MoCrIr2 in I4/mmm
functional: r2SCAN
modulus of the Mo atomic spin moment with SO coupling: 0.51 μ_B
modulus of the Cr atomic spin moment with SO coupling: 2.34 μ_B

Pt2MnIn in Pmmn
functional: r2SCAN
modulus of the Mn atomic spin moment with SO coupling: 4.13 μ_B